1. rutile GeO<sub>2</sub> [P4<sub>2</sub>/mnm, no. 136], Ta-for-Ge substitution, spin magnetic moments of 0 and 1 μB in charge states +1 and 0, respectively: HISS offset ΔQ of the potential energy curve minima for charge states +1 and 0 1.07 amu^½ Å, maximum atomic displacement between charge states +1 and 0 0.07 Å
2. wurtzite GaN [P6<sub>3</sub>mc, no. 186], pair made of a F-for-N substitution and a Sc-for-Ga substitution, spin magnetic moments of 0 and 1 μB in charge states +2 and +1, respectively: r²SCAN (remark: one charge is never the lowest (negative U)) offset ΔQ of the potential energy curve minima for charge states +2 and +1 3.99 amu^½ Å, maximum atomic displacement between charge states +2 and +1 0.72 Å
3. alpha-Al<sub>2</sub>O<sub>3</sub> [R-3c, no. 167], Be-for-Al substitution, spin magnetic moments of 3 and 2 μB in charge states +2 and +1, respectively: HSE06 (remark: the spin is unsure) offset ΔQ of the potential energy curve minima for charge states +2 and +1 1.53 amu^½ Å, maximum atomic displacement between charge states +2 and +1 0.15 Å
4. nitrogen on the oxygen site near the interface of a-HfO<sub>2</sub> on a-InGa<sub>3</sub>Zn<sub>2</sub>O<sub>8</sub>, 1.5 Å deep in the a-InGa<sub>3</sub>Zn<sub>2</sub>O<sub>8</sub> layer measured from interface 1, bonded to 2 Ga and 1 Hf: HSE06 (remark: one site in one model; a metastable level; the glass itself may hold the carrier; includes a wider rearrangement of the stack; not converged with the cell's size; an unsure charge correction; this method missed its lab check; includes rebonding) total mass-weighted displacement, +2/+1 49.4 amu^½ Å
5. polar orthorhombic HfO<sub>2</sub> [Pca2<sub>1</sub>, no. 29], In-for-Hf substitution, spin magnetic moments of 2 and 1 μB in charge states +1 and 0, respectively: r²SCAN (remark: the same atoms are lower as another defect; one charge would lose its carrier to a band) offset ΔQ of the potential energy curve minima for charge states +1 and 0 2.62 amu^½ Å, maximum atomic displacement between charge states +1 and 0 0.13 Å
6. an O vacancy near the interface of SiO2 on Si(111), 4.5 Å into the amorphous SiO2 from interface 1, at a site bonded to 2 Si: HSE06 (remark: one site in one model; one charge is only metastable; this method missed its lab check; includes rebonding) total mass-weighted displacement, +1/0 10.5 amu^½ Å
7. zinc-blende Si<sub>0.5</sub>Ge<sub>0.5</sub>, pair made of a vacant Ge site and the H interstitial, atomically ordered alloy, net magnetization 0 μB/cell (q = -1), 1 μB/cell (q = -2): HSE06 (remark: the same atoms are lower as another defect; the spin is unsure) offset ΔQ of the potential energy curve minima for charge states -1 and -2 3.18 amu^½ Å, maximum atomic displacement between charge states -1 and -2 0.30 Å
8. cubic Sc<sub>2</sub>O<sub>3</sub> [Ia-3, no. 206], vacant Sc site, Sc site type: 6 × O at mean 2.12 Å, spin polarization 1 μB at q = -2 and 0 μB at q = -3: r²SCAN (remark: one charge is never the lowest (negative U)) offset ΔQ of the potential energy curve minima for charge states -2 and -3 1.62 amu^½ Å, maximum atomic displacement between charge states -2 and -3 0.13 Å
9. rutile TiO<sub>2</sub>, Ru-for-Ti substitution, spin magnetic moments of 2 and 3 μB in charge states +2 and +1, respectively: DD-r2SCAN (remark: depends on the cell's size) offset ΔQ of the potential energy curve minima for charge states +2 and +1 2.51 amu^½ Å, maximum atomic displacement between charge states +2 and +1 0.11 Å
10. diamond cubic Si, pair made of substitutional N and the Ni interstitial, net spin moment: 0 μB for charge +1, 1 μB for charge 0, metastable defect configuration for charge 0: r²SCAN offset ΔQ of the potential energy curve minima for charge states +1 and 0 2.17 amu^½ Å, maximum atomic displacement between charge states +1 and 0 0.20 Å
11. 4H-SiC, pair made of a Cl-for-C substitution and a vacant Si site, hexagonal C site plus cubic (k) Si site, M(q = +1) = 2 μ_B, M(q = 0) = 1 μ_B: HSE06 (remark: the spin is unsure) offset ΔQ of the potential energy curve minima for charge states +1 and 0 0.83 amu^½ Å, maximum atomic displacement between charge states +1 and 0 0.06 Å
12. CuAu-I ordered In<sub>0.5</sub>Ga<sub>0.5</sub>As [P-4m2, no. 115], Pd-for-Ga substitution, spin magnetic moments of 1 and 0 μB in charge states 0 and -1, respectively: r²SCAN (remark: one charge would lose its carrier to a band) offset ΔQ of the potential energy curve minima for charge states 0 and -1 3.53 amu^½ Å, maximum atomic displacement between charge states 0 and -1 0.21 Å